crystal  symmetry  method  K0 [GPa]
La5ScMg4  P4/mmm  r²SCAN  34